Computed values

r²SCAN run on amorphous In-Ga oxide (In:Ga = 1:1), In atom (bonded to 6 O; 3.74 Å from the defect) at an O vacancy (charge 0; the missing O was bonded to 3 In and 1 Ga; nearest metals In at 1.6 Å, In at 2.0 Å, Ga at 2.4 Å, In at 2.4 Å and In at 3.7 Å) (remark: not checked against measurements; a learned potential made the glass; with the core hole its sign may differ) finished: initial-state In 1s binding energy relative to the average for indium in the defect-free film = 0.24 eV, change in the atom's initial-state In 1s binding energy on introducing the defect = 0.03 eV
r²SCAN run on In-Ga-Zn oxide (amorphous, 2:1:2 metal atomic ratio), In atom (neighbours O at 2.18, 2.18, 2.19 and 2.22 Å; H at 1.89 and 2.10 Å; nearest metal Zn at 3.00 Å; 1.89 Å from the defect) at an O vacancy holding two H (charge 0; as two H on metals; the missing O was bonded to 3 In and 1 Zn; nearest metals In at 2.0 Å, Zn at 2.1 Å, In at 2.2 Å, In at 2.3 Å and Zn at 3.6 Å) (remark: not checked against measurements; a learned potential made the glass; with the core hole its sign may differ) finished: initial-state In 1s binding energy relative to the average for indium in the defect-free film = 0.45 eV, change in the atom's initial-state In 1s binding energy on introducing the defect = 0.22 eV
r²SCAN run on In-Ga-Zn oxide (amorphous, 5:1:3 metal atomic ratio), In atom (bonded to 5 O; 3.77 Å from the defect) at an O vacancy holding one H (charge -1; as H on metal; the missing O was bonded to 1 In, 1 Ga and 1 Zn; nearest metals Zn at 1.5 Å, In at 2.1 Å, Ga at 2.5 Å, Zn at 3.3 Å and Zn at 3.4 Å) (remark: not checked against measurements; a learned potential made the glass; it may ionize in a larger cell; metals trap two of the electrons, and in HSE06 such forms are almost never as stable as charge +1; without the cell's charged background, about 0.2 eV higher per unit of positive charge; with the core hole its sign may differ) finished: initial-state In 1s binding energy relative to the average for indium in the defect-free film = 0.09 eV, change in the atom's initial-state In 1s binding energy on introducing the defect = 0.04 eV
r²SCAN run on In-Ga-Zn oxide (amorphous, 10:1:1 metal atomic ratio), In atom (with a share of the trapped electrons; neighbours O at 2.14, 2.14, 2.17 and 2.20 Å; nearest metal Ga at 2.76 Å; 1.41 Å from the defect) at an O vacancy (charge 0; the missing O was bonded to 2 In, 1 Ga and 1 Zn; nearest metals In at 1.4 Å, Ga at 1.7 Å, In at 2.5 Å, Zn at 2.6 Å and In at 3.5 Å) (remark: not checked against measurements; a learned potential made the glass; with the core hole its sign may differ) finished: initial-state In 1s binding energy relative to the average for indium in the defect-free film = -0.17 eV, change in the atom's initial-state In 1s binding energy on introducing the defect = 0.30 eV
r²SCAN run on a-In-Ga-O (cation ratio In:Ga = 3:1), In atom (bonded to 6 O; 3.43 Å from the defect) at interstitial H (charge +1; as a hydroxyl; nearest metals Ga at 2.4 Å, In at 2.6 Å, In at 2.7 Å, In at 2.8 Å and In at 3.1 Å) (remark: not checked against measurements; a learned potential made the glass; without the cell's charged background, about 0.2 eV higher per unit of positive charge; with the core hole its sign may differ) finished: initial-state In 1s binding energy relative to the average for indium in the defect-free film = -0.13 eV, change in the atom's initial-state In 1s binding energy on introducing the defect = 0.16 eV
r²SCAN run on a-In-Zn-O (cation ratio In:Zn = 2:1), In atom (bonded to 5 O; 3.60 Å from the defect) at an O vacancy (charge +2; the missing O was bonded to 3 In; nearest metals In at 2.3 Å, In at 2.3 Å, In at 2.4 Å, Zn at 3.1 Å and In at 3.6 Å) (remark: not checked against measurements; a learned potential made the glass; without the cell's charged background, about 0.2 eV higher per unit of positive charge; with the core hole its sign may differ) finished: initial-state In 1s binding energy relative to the average for indium in the defect-free film = 0.29 eV, change in the atom's initial-state In 1s binding energy on introducing the defect = 0.25 eV
r²SCAN run on In-Ga-Zn oxide (amorphous, 3:1:1 metal atomic ratio), In atom (bonded to 6 O; 3.88 Å from the defect) at an O vacancy (charge +2; the missing O was bonded to 4 In; nearest metals In at 2.2 Å, In at 2.6 Å, In at 2.7 Å, In at 3.1 Å and In at 3.6 Å) (remark: not checked against measurements; a learned potential made the glass; without the cell's charged background, about 0.2 eV higher per unit of positive charge; with the core hole its sign may differ) finished: initial-state In 1s binding energy relative to the average for indium in the defect-free film = -0.01 eV, change in the atom's initial-state In 1s binding energy on introducing the defect = -0.16 eV
r²SCAN run on a-In-Zn-O (cation ratio In:Zn = 5:1), In atom (neighbours O at 2.12, 2.17, 2.18, 2.22 and 2.38 Å; H at 1.95 Å; nearest metal In at 3.06 Å; 1.92 Å from the defect) at an O vacancy holding one H (charge +1; as H on metal; the missing O was bonded to 3 In; nearest metals In at 1.9 Å, In at 2.0 Å, In at 2.1 Å, In at 3.6 Å and In at 3.7 Å) (remark: not checked against measurements; a learned potential made the glass; without the cell's charged background, about 0.2 eV higher per unit of positive charge; with the core hole its sign may differ) finished: initial-state In 1s binding energy relative to the average for indium in the defect-free film = 0.60 eV, change in the atom's initial-state In 1s binding energy on introducing the defect = 0.41 eV
r²SCAN run on amorphous In-Ga oxide (In:Ga = 2:1), In atom (bonded to 6 O; 3.63 Å from the defect) at interstitial H (charge -1; as H on metal; nearest metals In at 1.9 Å, In at 1.9 Å, Ga at 2.6 Å, In at 3.2 Å and Ga at 3.3 Å) (remark: not checked against measurements; a learned potential made the glass; usually not the lowest form at this charge; includes a lasting rearrangement of the glass; without the cell's charged background, about 0.2 eV higher per unit of positive charge; with the core hole its sign may differ) finished: initial-state In 1s binding energy relative to the average for indium in the defect-free film = 0.62 eV, change in the atom's initial-state In 1s binding energy on introducing the defect = 0.00 eV
r²SCAN run on In-Ga-Zn oxide (amorphous, 3:2:1 metal atomic ratio), In atom (with a share of the trapped electrons; neighbours O at 2.05, 2.09 and 2.23 Å; nearest metal Ga at 2.62 Å; 2.1 Å from the defect) at an O vacancy holding one H (charge -1; as H on metal; the missing O was bonded to 2 In, 1 Ga and 1 Zn; nearest metals Ga at 2.1 Å, In at 2.1 Å, Zn at 2.5 Å, In at 2.5 Å and In at 3.6 Å) (remark: not checked against measurements; a learned potential made the glass; metals trap two of the electrons, and in HSE06 such forms are almost never as stable as charge +1; includes a lasting rearrangement of the glass; without the cell's charged background, about 0.2 eV higher per unit of positive charge; with the core hole its sign may differ) finished: initial-state In 1s binding energy relative to the average for indium in the defect-free film = 0.31 eV, change in the atom's initial-state In 1s binding energy on introducing the defect = 0.20 eV
r²SCAN run on In₂O₃ in the amorphous state, In atom (bonded to 6 O; 2.72 Å from the defect) at interstitial H (charge +1; as a hydroxyl; nearest metals In at 2.5 Å, In at 2.6 Å, In at 2.7 Å, In at 2.8 Å and In at 3.0 Å) (remark: not checked against measurements; a learned potential made the glass; without the cell's charged background, about 0.2 eV higher per unit of positive charge; with the core hole its sign may differ) finished: initial-state In 1s binding energy relative to the average for indium in the defect-free film = -0.38 eV, change in the atom's initial-state In 1s binding energy on introducing the defect = -0.01 eV
r²SCAN run on In-Ga-Zn oxide (amorphous, 1:3:6 metal atomic ratio), In atom (bonded to 6 O; 2.98 Å from the defect) at interstitial H (charge -1; as a hydroxyl; nearest metals Ga at 2.5 Å, Zn at 2.5 Å, In at 3.0 Å, In at 3.0 Å and Ga at 3.0 Å) (remark: not checked against measurements; a learned potential made the glass; it may ionize in a larger cell; metals trap two of the electrons, and in HSE06 such forms are almost never as stable as charge +1; without the cell's charged background, about 0.2 eV higher per unit of positive charge; with the core hole its sign may differ) finished: initial-state In 1s binding energy relative to the average for indium in the defect-free film = -0.37 eV, change in the atom's initial-state In 1s binding energy on introducing the defect = 0.07 eV
r²SCAN run on In-Ga-Zn oxide (amorphous, 4:1:1 metal atomic ratio), In atom (bonded to 4 O; to 5 O without the defect; 3.77 Å from the defect) at an O vacancy with one H 3.2 Å away (charge -1; as H on metal; the missing O was bonded to 2 In, 1 Ga and 1 Zn; the metals nearest to the vacant site are Ga at 1.5 Å, In at 1.9 Å, In at 2.1 Å, Ga at 3.7 Å and In at 3.8 Å) (remark: not checked against measurements; a learned potential made the glass; it may ionize in a larger cell; metals trap two of the electrons, and in HSE06 such forms are almost never as stable as charge +1; includes a lasting rearrangement of the glass; without the cell's charged background, about 0.2 eV higher per unit of positive charge; with the core hole its sign may differ) finished: initial-state In 1s binding energy relative to the average for indium in the defect-free film = 0.05 eV, change in the atom's initial-state In 1s binding energy on introducing the defect = -0.35 eV
r²SCAN run on In-Ga-Zn oxide (amorphous, 1:2:1 metal atomic ratio), In atom (bonded to 6 O; to 5 O without the defect; 3.60 Å from the defect) at an O vacancy holding one H (charge +1; as H on metal; the missing O was bonded to 1 In and 2 Ga; nearest metals Ga at 1.9 Å, In at 2.1 Å, Ga at 2.4 Å, Zn at 2.8 Å and In at 3.6 Å) (remark: not checked against measurements; a learned potential made the glass; without the cell's charged background, about 0.2 eV higher per unit of positive charge; with the core hole its sign may differ) finished: initial-state In 1s binding energy relative to the average for indium in the defect-free film = 0.05 eV, change in the atom's initial-state In 1s binding energy on introducing the defect = 0.32 eV
r²SCAN run on In-Ga-Zn oxide (amorphous, 2:1:1 metal atomic ratio), In atom (bonded to 5 O and 1 H; to 6 O without the defect; 2.02 Å from the defect) at an O vacancy with one H 2.6 Å away (charge -1; as H on metal; the missing O was bonded to 1 In, 1 Ga and 2 Zn; the metals nearest to the vacant site are Ga at 1.6 Å, In at 1.7 Å, Zn at 2.2 Å, Zn at 2.3 Å and Zn at 3.6 Å) (remark: not checked against measurements; a learned potential made the glass; metals trap two of the electrons, and in HSE06 such forms are almost never as stable as charge +1; without the cell's charged background, about 0.2 eV higher per unit of positive charge; with the core hole its sign may differ) finished: initial-state In 1s binding energy relative to the average for indium in the defect-free film = -0.08 eV, change in the atom's initial-state In 1s binding energy on introducing the defect = 0.10 eV
r²SCAN run on In-Ga-Zn oxide (amorphous, 2:3:1 metal atomic ratio), In atom (bonded to 6 O; 3.92 Å from the defect) at an O vacancy holding two H (charge 0; as two H on metals; the missing O was bonded to 1 In and 2 Ga; nearest metals In at 1.9 Å, Ga at 2.0 Å, Ga at 2.5 Å, Ga at 3.2 Å and Ga at 3.6 Å) (remark: not checked against measurements; a learned potential made the glass; includes a lasting rearrangement of the glass; with the core hole its sign may differ) finished: initial-state In 1s binding energy relative to the average for indium in the defect-free film = 0.12 eV, change in the atom's initial-state In 1s binding energy on introducing the defect = 0.10 eV
r²SCAN run on a-In-Zn-O (cation ratio In:Zn = 1:1), In atom (bonded to 5 O; 3.93 Å from the defect) at interstitial H (charge -1; as H on metal; nearest metals Zn at 1.7 Å, In at 1.9 Å, Zn at 2.9 Å, Zn at 3.3 Å and Zn at 3.4 Å) (remark: not checked against measurements; a learned potential made the glass; usually not the lowest form at this charge; includes a lasting rearrangement of the glass; without the cell's charged background, about 0.2 eV higher per unit of positive charge; with the core hole its sign may differ) finished: initial-state In 1s binding energy relative to the average for indium in the defect-free film = 0.32 eV, change in the atom's initial-state In 1s binding energy on introducing the defect = 0.19 eV
r²SCAN run on amorphous In-Ga-Zn oxide (In:Ga:Zn = 2:1:3), In atom (bonded to 6 O; 2.81 Å from the defect) at interstitial H (charge +1; as a hydroxyl; nearest metals Zn at 2.6 Å, Ga at 2.8 Å, In at 2.8 Å, In at 2.8 Å and Ga at 2.9 Å) (remark: not checked against measurements; a learned potential made the glass; includes a lasting rearrangement of the glass; without the cell's charged background, about 0.2 eV higher per unit of positive charge; with the core hole its sign may differ) finished: initial-state In 1s binding energy relative to the average for indium in the defect-free film = -0.27 eV, change in the atom's initial-state In 1s binding energy on introducing the defect = -0.22 eV
r²SCAN run on InGaZnO₄ in the amorphous state, In atom (with a share of the trapped electrons; neighbours O at 2.16, 2.18, 2.43 and 2.59 Å; nearest metal Ga at 2.75 Å; 1.73 Å from the defect) at an O vacancy with one H 4.0 Å away (charge -1; as H on metal; the missing O was bonded to 1 In, 1 Ga and 1 Zn; the metals nearest to the vacant site are Ga at 1.4 Å, In at 1.7 Å, Zn at 2.2 Å, Zn at 3.3 Å and In at 3.5 Å) (remark: not checked against measurements; a learned potential made the glass; metals trap two of the electrons, and in HSE06 such forms are almost never as stable as charge +1; without the cell's charged background, about 0.2 eV higher per unit of positive charge; with the core hole its sign may differ) finished: initial-state In 1s binding energy relative to the average for indium in the defect-free film = 0.41 eV, change in the atom's initial-state In 1s binding energy on introducing the defect = 0.26 eV
r²SCAN run on a-In-Ga-O (cation ratio In:Ga = 1:5), In atom (bonded to 6 O; 2.92 Å from the defect) at interstitial H (charge +1; as a hydroxyl; nearest metals Ga at 2.5 Å, Ga at 2.6 Å, In at 2.8 Å, Ga at 2.8 Å and In at 2.9 Å) (remark: not checked against measurements; a learned potential made the glass; without the cell's charged background, about 0.2 eV higher per unit of positive charge; with the core hole its sign may differ) finished: initial-state In 1s binding energy relative to the average for indium in the defect-free film = -0.12 eV, change in the atom's initial-state In 1s binding energy on introducing the defect = 0.32 eV
r²SCAN run on In-Ga-Zn oxide (amorphous, 1:4:1 metal atomic ratio), In atom (bonded to 5 O; 3.97 Å from the defect) at an O vacancy (charge +2; the missing O was bonded to 1 In and 2 Ga; nearest metals In at 1.8 Å, Ga at 2.2 Å, Ga at 2.5 Å, In at 3.2 Å and Ga at 3.5 Å) (remark: not checked against measurements; a learned potential made the glass; includes a lasting rearrangement of the glass; without the cell's charged background, about 0.2 eV higher per unit of positive charge; with the core hole its sign may differ) finished: initial-state In 1s binding energy relative to the average for indium in the defect-free film = 0.38 eV, change in the atom's initial-state In 1s binding energy on introducing the defect = 0.17 eV
r²SCAN run on a-In-Zn-O (cation ratio In:Zn = 1:2), In atom (bonded to 6 O; to 5 O without the defect; 2.78 Å from the defect) at interstitial H (charge +1; as a hydroxyl; nearest metals Zn at 2.3 Å, In at 2.5 Å, In at 2.6 Å, In at 2.8 Å and In at 2.9 Å) (remark: not checked against measurements; a learned potential made the glass; without the cell's charged background, about 0.2 eV higher per unit of positive charge; with the core hole its sign may differ) finished: initial-state In 1s binding energy relative to the average for indium in the defect-free film = 0.09 eV, change in the atom's initial-state In 1s binding energy on introducing the defect = 0.15 eV
r²SCAN run on amorphous In-Ga oxide (In:Ga = 1:2), In atom (with a share of the trapped electrons; neighbours O at 2.17, 2.23, 2.32 and 2.55 Å; nearest metal In at 2.86 Å; 4.03 Å from the defect) at an O vacancy holding one H (charge -1; as H on metal; the missing O was bonded to 3 Ga; nearest metals Ga at 1.9 Å, Ga at 2.1 Å, Ga at 2.4 Å, Ga at 2.7 Å and Ga at 3.4 Å) (remark: not checked against measurements; a learned potential made the glass; it may ionize in a larger cell; metals trap two of the electrons, and in HSE06 such forms are almost never as stable as charge +1; without the cell's charged background, about 0.2 eV higher per unit of positive charge; with the core hole its sign may differ) finished: initial-state In 1s binding energy relative to the average for indium in the defect-free film = 0.26 eV, change in the atom's initial-state In 1s binding energy on introducing the defect = -0.27 eV
r²SCAN run on amorphous In-Zn oxide (In:Zn = 1:3), In atom (bonded to 6 O; 3.61 Å from the defect) at an O vacancy with one H 3.9 Å away (charge -1; as H on metal; the missing O was bonded to 1 In and 3 Zn; the metals nearest to the vacant site are Zn at 1.5 Å, Zn at 1.7 Å, Zn at 1.8 Å, Zn at 2.6 Å and Zn at 2.9 Å) (remark: not checked against measurements; a learned potential made the glass; metals trap two of the electrons, and in HSE06 such forms are almost never as stable as charge +1; without the cell's charged background, about 0.2 eV higher per unit of positive charge; with the core hole its sign may differ) finished: initial-state In 1s binding energy relative to the average for indium in the defect-free film = -0.38 eV, change in the atom's initial-state In 1s binding energy on introducing the defect = -0.03 eV
r²SCAN run on In-Ga-Zn oxide (amorphous, 1:3:2 metal atomic ratio), In atom (bonded to 4 O; 3.70 Å from the defect) at an O vacancy holding one H (charge -1; as H on metal; the missing O was bonded to 2 Ga and 1 Zn; nearest metals Ga at 1.5 Å, Ga at 1.7 Å, Zn at 2.3 Å, Ga at 3.2 Å and Ga at 3.3 Å) (remark: not checked against measurements; a learned potential made the glass; metals trap two of the electrons, and in HSE06 such forms are almost never as stable as charge +1; without the cell's charged background, about 0.2 eV higher per unit of positive charge; with the core hole its sign may differ) finished: initial-state In 1s binding energy relative to the average for indium in the defect-free film = 0.04 eV, change in the atom's initial-state In 1s binding energy on introducing the defect = 0.07 eV
r²SCAN run on a-In-Zn-O (cation ratio In:Zn = 1:5), In atom (bonded to 4 O; 3.93 Å from the defect) at an O vacancy (charge +2; the missing O was bonded to 2 In and 2 Zn; nearest metals In at 2.4 Å, In at 2.5 Å, Zn at 2.6 Å, Zn at 2.6 Å and Zn at 3.4 Å) (remark: not checked against measurements; a learned potential made the glass; without the cell's charged background, about 0.2 eV higher per unit of positive charge; with the core hole its sign may differ) finished: initial-state In 1s binding energy relative to the average for indium in the defect-free film = 0.46 eV, change in the atom's initial-state In 1s binding energy on introducing the defect = -0.05 eV